Calculated properties

DFT-PBEsol predicts that HgGeF6 in R-3 has a shear modulus (Hill average) of 11.99 GPa, a Young's modulus (Hill average) of 30.38 GPa, an elastic constant C11 of 34.63 GPa, an elastic constant C12 of 5.86 GPa and an elastic constant C13 of 19.77 GPa. DFT-r2SCAN predicts that intermetallic TiMnAlGa in No. 139 (remark: doubtful) has a shear modulus (Hill average) of 71.90 GPa, a Young's modulus (Hill average) of 175.9 GPa, a highest zone-centre vibration of the computed cell of 313.3 cm⁻¹, an energy of mixing from TiMnAl2 and TiMnGa2 in the P4/mmm structure of -3.118 meV/atom, a Poisson's ratio (Hill average) of 0.223 and a longitudinal speed of sound in a polycrystal of 6.016 km/s. PET-OMAD-S (machine-learned potential) gives TiCuAg in P63/mmc a shear modulus (Hill average) of 44.98 GPa, a Young's modulus (Hill average) of 120.9 GPa, a highest zone-centre vibration of the computed cell of 271.2 cm⁻¹, an energy of mixing from TiCu2 and TiAg2 in the P6/mmm structure of 25.82 meV/atom, a Poisson's ratio (Hill average) of 0.344 and a longitudinal speed of sound in a polycrystal of 4.769 km/s. PET-OMat-S (machine-learned potential) predicts that intermetallic ZrTi5W2Zn4 in No. 139 has a shear modulus (Hill average) of 47.12 GPa, a Young's modulus (Hill average) of 125.0 GPa, an elastic constant C11 of 217.0 GPa, an elastic constant C12 of 65.55 GPa, an elastic constant C13 of 95.36 GPa and an elastic constant C33 of 146.0 GPa. SevenNet-0 (machine-learned potential) predicts that praseodymium nickel silicide (PrNiSi) in No. 129 has a shear modulus (Hill average) of 11.01 GPa, a Young's modulus (Hill average) of 30.67 GPa, an elastic constant C11 of 91.86 GPa, an elastic constant C12 of 18.42 GPa, an elastic constant C13 of 39.77 GPa and an elastic constant C33 of 54.14 GPa. Stillinger-Weber (force field) predicts that CdZn4S2Te3 in R3m has a shear modulus (Hill average) of 31.46 GPa, a Young's modulus (Hill average) of 82.74 GPa, an elastic constant C11 of 130.1 GPa, an elastic constant C12 of 59.06 GPa, an elastic constant C13 of 46.30 GPa and an elastic constant C33 of 111.7 GPa. PET-OMat-S (machine-learned potential) predicts that intermetallic Pt2Pd2Hg in No. 71 has a shear modulus (Hill average) of 36.22 GPa, a Young's modulus (Hill average) of 101.4 GPa, a Poisson's ratio (Hill average) of 0.400, a longitudinal speed of sound in a polycrystal of 3.662 km/s, a transverse speed of sound in a polycrystal of 1.495 km/s and an elastic Debye temperature of 198.0 K. DFT-PBEsol gives HgZnSSe in R3m a shear modulus (Hill average) of 20.46 GPa, a Young's modulus (Hill average) of 55.20 GPa, an elastic constant C11 of 88.49 GPa, an elastic constant C12 of 43.27 GPa, an elastic constant C13 of 43.98 GPa and an elastic constant C33 of 112.1 GPa. PET-OMAD-S (machine-learned potential) gives tantalum niobium copper silicide (TaNbCu2Si4) in No. 99 a shear modulus (Hill average) of 91.81 GPa, a Young's modulus (Hill average) of 231.7 GPa, an elastic constant C11 of 259.1 GPa, an elastic constant C12 of 140.7 GPa, an elastic constant C13 of 107.3 GPa and an elastic constant C33 of 237.4 GPa. PET-OMat-S (machine-learned potential) predicts that intermetallic Ta4CuPtAl4 in No. 38 has a shear modulus (Hill average) of 69.06 GPa, a Young's modulus (Hill average) of 181.6 GPa, a Poisson's ratio (Hill average) of 0.315, a longitudinal speed of sound in a polycrystal of 4.752 km/s, a transverse speed of sound in a polycrystal of 2.471 km/s and an elastic Debye temperature of 326.7 K. DFT-r2SCAN gives lanthanum yttrium phosphide (La3YP4) in No. 221 a shear modulus (Hill average) of 50.48 GPa, a Young's modulus (Hill average) of 124.7 GPa, a highest zone-centre vibration of the computed cell of 241.7 cm⁻¹, an energy of mixing from LaP and YP in the Fm-3m structure of 37.16 meV/atom, a Poisson's ratio (Hill average) of 0.235 and a longitudinal speed of sound in a polycrystal of 5.458 km/s. PET-OMAD-S (machine-learned potential) predicts that intermetallic MgCu2Sn in No. 123 has a shear modulus (Hill average) of 30.19 GPa, a Young's modulus (Hill average) of 80.71 GPa, an elastic constant C11 of 135.5 GPa, an elastic constant C12 of 45.82 GPa, an elastic constant C13 of 66.04 GPa and an elastic constant C33 of 115.1 GPa.